r2SCAN+D3(BJ) run on triclinic CaCO3 [P-1, no. 2], neutral Ca monovacancy (V_Ca), 30-atom simulation cell finished: cell spin magnetic moment = 2 Bohr magnetons, maximum local spin moment = 0.246 Bohr magnetons
DD-PBE0 run on Ba3V2O8 [R-3m], Cr substituting for V, 1 in 4 finished: cell spin magnetic moment = 1 Bohr magnetons, maximum local spin moment = 1.079 Bohr magnetons
GGA-PBEsol run on monoclinic SnPb2CaTe4 [P2/m, no. 10], neutral Sn-on-Te antisite (Sn_Te) (next to 1 Ca, 3 Pb and 2 Sn), 32-atom simulation cell (remark: doubtful) finished: cell spin magnetic moment = 0.423 Bohr magnetons, maximum local spin moment = 0.074 Bohr magnetons
HSE run on trigonal Cd3Mg3S2Se4 [P3m1, no. 156], Al on the Cd site (Al_Cd) (next to 3 S and 1 Se), site fraction 1/12 (remark: doubtful) finished: cell spin magnetic moment = 0.000 Bohr magnetons, maximum local spin moment = 0.000 Bohr magnetons
GGA-PBEsol run on tetragonal AlFe2Mn [I4/mmm, no. 139], Ir on the Fe site (Ir_Fe), site fraction 1/16 (remark: doubtful) finished: cell spin magnetic moment = 0.001 Bohr magnetons, maximum local spin moment = 2.229 Bohr magnetons
GGA-PBEsol run on wurtzite-stannite ZnCu2GeS4 [Pmn21, no. 31], Ti on the Cu site (Ti_Cu), site fraction 1/8 (remark: doubtful: the cells may differ in a second way, such as a distortion that only some of them made, so their differences needn't come from the stated change) finished: cell spin magnetic moment = 1 Bohr magnetons, maximum local spin moment = 0.489 Bohr magnetons
r²SCAN run on Rb3KS2 [P-4m2], Bi substituting for S, 1 in 8 finished: cell spin magnetic moment = 1 Bohr magnetons
SOGGA11 run on tetragonal GaAgS2, Pt on the Ag site (Pt_Ag), site fraction 1/8 (remark: doubtful: the moment doesn't fit the electron count, so bands are partly filled on this k-mesh) finished: cell spin magnetic moment = 0.852 Bohr magnetons, maximum local spin moment = 0.396 Bohr magnetons
GGA-PBEsol run on Ga3Al3PAs5 [Pm], neutral Ga vacancy (next to 3 As and 1 P), 24-atom cell (remark: doubtful) finished: cell spin magnetic moment = 0.137 Bohr magnetons, maximum local spin moment = 0.032 Bohr magnetons
r²SCAN run on scheelite-type MoBaO4 [I41/a, no. 88], Au on the Mo site (Au_Mo), site fraction 1/4 finished: cell spin magnetic moment = 3 Bohr magnetons, maximum local spin moment = 0.591 Bohr magnetons
GGA-PBEsol run on delafossite GaCuO2, Na on the Ga site (Na_Ga), with 7.69% sodium finished: cell spin magnetic moment = 2 Bohr magnetons, maximum local spin moment = 0.144 Bohr magnetons
r2SCAN+D3(BJ) run on SrRuTeO6 [P312], neutral Te interstitial, 27-atom cell finished: cell spin magnetic moment = 4 Bohr magnetons, maximum local spin moment = 1.233 Bohr magnetons
DFT-LDA run on rhombohedral ordered Cd0.625Zn0.375Se0.75Te0.25 [R3m, no. 160], In on the Zn site (In_Zn) (site 1 of 3), site fraction 1/9 (remark: doubtful) finished: cell spin magnetic moment = 0.075 Bohr magnetons, maximum local spin moment = 0.020 Bohr magnetons
WC run on cubic AgBC4N4 [P-43m, no. 215], Al on the Ag site (Al_Ag), site fraction 1/4 finished: cell spin magnetic moment = 2 Bohr magnetons, maximum local spin moment = 0.237 Bohr magnetons
GGA-PBEsol run on rhombohedral Cd2YSbO6 [R3, no. 146], Sn on the Sb site (Sn_Sb), site fraction 1/4 (remark: doubtful: the moment doesn't fit the electron count, so bands are partly filled on this k-mesh) finished: cell spin magnetic moment = 0.873 Bohr magnetons, maximum local spin moment = 0.091 Bohr magnetons
HSE run on trigonal ordered W0.5Mo0.5S0.5Te1.5 [P3m1, no. 156], Br on the S site (Br_S) (next to 3 Mo), site fraction 1/6 (remark: doubtful: a missing or small moment may come from starting with too little spin, or none) finished: cell spin magnetic moment = 0.000 Bohr magnetons, maximum local spin moment = 0.000 Bohr magnetons
GGA-PBEsol run on orthorhombic Pt2USi2 [Fmmm, no. 69], Nb on the U site (Nb_U), site fraction 1/6 (remark: doubtful: the moment doesn't fit the electron count, so bands are partly filled on this k-mesh) finished: cell spin magnetic moment = 2.332 Bohr magnetons, maximum local spin moment = 1.991 Bohr magnetons
SOGGA run on orthorhombic BeGePAs [I212121, no. 24], neutral P monovacancy (V_P), 64-atom simulation cell (remark: doubtful) finished: cell spin magnetic moment = 0.497 Bohr magnetons, maximum local spin moment = 0.064 Bohr magnetons
r²SCAN run on Ge2STe [Pmc21], Al substituting for Ge (next to 1 S), 1 in 16 (remark: doubtful) finished: cell spin magnetic moment = 0.111 Bohr magnetons, maximum local spin moment = 0.018 Bohr magnetons
GGA-PBEsol run on monoclinic Si7Ge2Sn5 [Cm, no. 8], neutral Si monovacancy (V_Si) (site 1 of 7), 42-atom simulation cell (remark: doubtful) finished: cell spin magnetic moment = 0.418 Bohr magnetons, maximum local spin moment = 0.037 Bohr magnetons
GGA-PBEsol run on ordered BiSbS1.5Te1.5, neutral Bi-on-Te antisite (Bi_Te) (next to 2 Bi and 1 Sb) in a sheet, 20-atom simulation cell (remark: doubtful: the moment doesn't fit the electron count, so bands are partly filled on this k-mesh) finished: cell spin magnetic moment = 0.603 Bohr magnetons, maximum local spin moment = 0.058 Bohr magnetons
r2SCAN+D3(BJ) run on orthorhombic SnCdRb2 [Cmcm, no. 63], neutral interstitial Rb (Rb_i), 32-atom simulation cell (remark: doubtful: the moment doesn't fit the electron count, so bands are partly filled on this k-mesh) finished: cell spin magnetic moment = 0.748 Bohr magnetons, maximum local spin moment = 0.019 Bohr magnetons
DFT-LDA run on NbBr2I2 [Immm], Te substituting for I (site 1 of 2), 1 in 16 finished: cell spin magnetic moment = 1 Bohr magnetons, maximum local spin moment = 0.300 Bohr magnetons
GGA-PBEsol run on rhombohedral Ta3TiO6 [R-3, no. 148], neutral interstitial Ta (Ta_i), 40-atom simulation cell finished: cell spin magnetic moment = 0.998 Bohr magnetons, maximum local spin moment = 0.188 Bohr magnetons
r²SCAN run on orthorhombic Ta2O5 [Cmmm, no. 65], Na on the Ta site (Na_Ta), site fraction 1/8 (remark: doubtful) finished: cell spin magnetic moment = 4 Bohr magnetons
HSE06+D3(BJ) run on trigonal ordered InSe0.875S0.125 [P3m1, no. 156], neutral F interstitial (F_i), 48-atom simulation cell (remark: doubtful) finished: cell spin magnetic moment = 0.500 Bohr magnetons, maximum local spin moment = 0.041 Bohr magnetons
GGA-PBEsol run on rhombohedral AuBa2O2Br [R-3m, no. 166], S on the Br site (S_Br), site fraction 1/4 finished: cell spin magnetic moment = 0.998 Bohr magnetons, maximum local spin moment = 0.167 Bohr magnetons
mBEEF run on rutile GeO2 [P42/mnm, no. 136], Be on the Ge site (Be_Ge), site fraction 1/8 (remark: doubtful: the moment doesn't fit the electron count, so bands are partly filled on this k-mesh) finished: cell spin magnetic moment = 1.656 Bohr magnetons, maximum local spin moment = 0.197 Bohr magnetons
GGA-PBEsol run on tetragonal MnRb2F5 [P4/mmm, no. 123], Ti on the Mn site (Ti_Mn), site fraction 1/4 (remark: doubtful: the moment doesn't fit the electron count, so bands are partly filled on this k-mesh) finished: cell spin magnetic moment = 4.321 Bohr magnetons, maximum local spin moment = 3.731 Bohr magnetons
r²SCAN run on monoclinic InSc6YN8 [C2/m, no. 12], C on the N site (C_N) (next to 4 Sc and 2 Y), site fraction 1/16 finished: cell spin magnetic moment = 1 Bohr magnetons, maximum local spin moment = 0.574 Bohr magnetons
GGA-PBEsol run on monoclinic In2Sc3YN6 [P2/m, no. 10], C on the N site (C_N) (next to 4 In and 2 Sc), site fraction 1/12 (remark: doubtful: the moment doesn't fit the electron count, so bands are partly filled on this k-mesh) finished: cell spin magnetic moment = 0.754 Bohr magnetons, maximum local spin moment = 0.182 Bohr magnetons
r²SCAN run on orthorhombic Ca2SiS4 [Fddd, no. 70], Ag on the Ca site (Ag_Ca), site fraction 1/8 finished: cell spin magnetic moment = 1 Bohr magnetons, maximum local spin moment = 0.230 Bohr magnetons